Compound & Case & Method & Remark & Initial-state chemical shift of the Ga 1s binding energy from its mean in the defect-free film [eV] & ΔE$_{B}$(Ga 1s, initial state) with respect to the same site in the defect-free cell [eV] \\
\hline
amorphous InGaZnO$_{4}$ & Ga atom (bonded to 4 O; 3.67 Å from the defect) at an O vacancy holding one H (charge -1; as H on metal; the missing O was bonded to 1 In and 3 Ga; nearest metals Ga at 2.0 Å, Ga at 2.2 Å, Ga at 2.5 Å, In at 2.5 Å and In at 2.9 Å) & r2SCAN meta-GGA & not checked against measurements; a learned potential made the glass; metals trap two of the electrons, and in HSE06 such forms are almost never as stable as charge +1; without the cell's charged background, about 0.2 eV higher per unit of positive charge; with the core hole its sign may differ & 0.23 & 0.06 \\